Simulation summary

- TaTi2C2Si (P-6m2), +1.6% uniaxial strain along [11-20]: r²SCAN calculated electronic band gap 0.00 eV
- Pb3Si5 (Pmm2), +1% biaxial strain in the (001) plane: r²SCAN maximum first-shell Si–neighbour separation r_max 2.673 angstrom, out-of-plane strain normal to (001) -1.024 %
- intermetallic BaGa₂ (P6/mmm), on the lattice of CaGa2: GGA-PBEsol mean magnitude of the group velocity on the Fermi surface 2.902 10⁵ m/s
- ZnSnSSe (P6̄m2), at 1 GPa: rev-vdW-DF2 average volume per atom 27.6 Å³/atom
- barium mercury fluoride BaHgF₄ (R3̄m): GGA-PBEsol (remark: without LO-TO splitting) highest phonon wavenumber at q = 0 (without LO–TO splitting) 321 cm⁻¹
- titanium ruthenium oxide TiRuO₄ (P2₁/c), +1% biaxial strain in the (010) plane: GGA-PBE average volume per atom 9.9 Å³/atom
- cobalt bromide CoBr₂, sheet: GGA-PBE max. atomic spin moment ms 2.417 Bohr magnetons
- ZrSiC₂ (P6₃mc), -2% biaxial strain in the (0001) plane: PET-OMAD-S (machine-learned potential) strain energy 9.507 meV/atom, direction-averaged in-plane stress σip (positive for tension) -6.037 GPa
- WMoO6 (P4mm): PET-OMAD-S (machine-learned potential) average volume per atom 13.9 Å³/atom
- MoCrO3F2 (P21/m): r²SCAN calculated k-mesh bandgap (can be wider than the actual bandgap, values under 0.1 eV given as 0) 0.52 eV
- HgMgSeTe (R3m): PBE+D3(BJ) lowest optical phonon frequency at Γ (imaginary shown as negative) 17.28 cm⁻¹
- Nb₂AsP (Imm2), +3% uniaxial strain along [010], other dimensions held: GGA-PBEsol D(E) averaged from about 0.2 eV below to about 0.2 eV above EF 0.180 states/eV per atom, strain energy 13.26 meV/atom, uniaxial stress σ (positive in tension) 8.841 GPa